Calculations on UPuN2 in R-3m with DFT (r2SCAN) yield a mean interband ε2 from 800 to 2500 nm of 20.

With DFT (r2SCAN), we obtain for Ti4Ta2Si3C3 in C2/c, no. 15 a mean interband ε2 from 800 to 2500 nm of 24.

Calculations on ZrTaSi in Pnma with DFT (r2SCAN) yield a mean interband ε2 from 800 to 2500 nm of 34.

With DFT (r2SCAN), we obtain for Sc4AuC2S in P-6m2, no. 187 a mean interband ε2 from 800 to 2500 nm of 8.5.

Calculations on Hf2IrZn in P4/mmm, no. 123 with DFT (r2SCAN) yield a mean interband ε2 from 800 to 2500 nm of 30.

With DFT (r2SCAN), we obtain for MgPd9Bi2 in P4/mmm, no. 123 a mean interband ε2 from 800 to 2500 nm of 49.

Calculations on Zr2CoH5 in P4/ncc, no. 130 with DFT (r2SCAN) yield a mean interband ε2 from 800 to 2500 nm of 26.

With DFT (r2SCAN), we obtain for Sc2Pt3Cu3 in Pmmm, no. 47 a mean interband ε2 from 800 to 2500 nm of 29.

With DFT (r2SCAN), we obtain for Sc3IrAl3Si2 in P-62m a mean interband ε2 from 800 to 2500 nm of 15.

Calculations on TiVP in Pnma with DFT (r2SCAN) yield a mean interband ε2 from 800 to 2500 nm of 42.

Calculations on Y3ScP4 in Cmmm, no. 65 with DFT (r2SCAN) yield a mean interband ε2 from 800 to 2500 nm of 6.8.

Calculations on Co2SnP in Pmmn with DFT (r2SCAN) yield a mean interband ε2 from 800 to 2500 nm of 28.

With DFT (r2SCAN), we obtain for Hf4AlAs in I422, no. 97 a mean interband ε2 from 800 to 2500 nm of 29.

With DFT (r2SCAN), we obtain for Y2Ni3Al5 in Cmc2_1, no. 36 a mean interband ε2 from 800 to 2500 nm of 40.

Calculations on PtAu2 in I4/mmm, no. 139 with DFT (r2SCAN) yield a mean interband ε2 from 800 to 2500 nm of 21.

Calculations on La3YRu8P8 in P4/mmm, no. 123 with DFT (r2SCAN) yield a mean interband ε2 from 800 to 2500 nm of 17.

With DFT (r2SCAN), we obtain for ordered BaPt3As0.5P0.5 in R-3m, no. 166 a mean interband ε2 from 800 to 2500 nm of 31.

With r²SCAN+rVV10, we obtain for Ba2MgPd3Sb4 in P-4m2, no. 115 a mean interband ε2 from 800 to 2500 nm of 24.

Calculations on Zr3Cu3Al2 in P6_3/mcm, no. 193 with DFT (r2SCAN) yield a mean interband ε2 from 800 to 2500 nm of 36.

Calculations on Y2Al3Si4 in Cmce, no. 64 with DFT (r2SCAN) yield a mean interband ε2 from 800 to 2500 nm of 48.

Calculations on Mo3Cr3Si2 in R32, no. 155 with DFT (r2SCAN) yield a mean interband ε2 from 800 to 2500 nm of 43.

With DFT (r2SCAN), we obtain for Hf2Pt3Au in P4mm, no. 99 a mean interband ε2 from 800 to 2500 nm of 14.

With DFT (r2SCAN), we obtain for LaCo3Ni2 in P6/mmm, no. 191 a mean interband ε2 from 800 to 2500 nm of 39.

Calculations on TiTa6Ru5 in Cmmm with DFT (r2SCAN) yield a mean interband ε2 from 800 to 2500 nm of 52.

With DFT (r2SCAN), we obtain for Hf3NiPt2GaAl2 in Amm2, no. 38 a mean interband ε2 from 800 to 2500 nm of 24.

With DFT (r2SCAN), we obtain for Zr2Ni3CuIn2 in P3m1, no. 156 a mean interband ε2 from 800 to 2500 nm of 27.

Calculations on Ca4InGeN2 in Amm2 with DFT (r2SCAN) yield a mean interband ε2 from 800 to 2500 nm of 14.

Calculations on ZrRuIrSn in I-4m2 with DFT (r2SCAN) yield a mean interband ε2 from 800 to 2500 nm of 4.9.

Calculations on Zr3Ni4Si4 in Immm, no. 71 with DFT (r2SCAN) yield a mean interband ε2 from 800 to 2500 nm of 33.

Calculations on Zr5Zn4Ga in P4/mmm, no. 123 with DFT (r2SCAN) yield a mean interband ε2 from 800 to 2500 nm of 28.

With r²SCAN+U, we obtain for Mn2CrO6 in P-31m, no. 162 a mean interband ε2 from 800 to 2500 nm of 4.6.

Calculations on La2NiPtP2 in P-6m2, no. 187 with DFT (r2SCAN) yield a mean interband ε2 from 800 to 2500 nm of 19.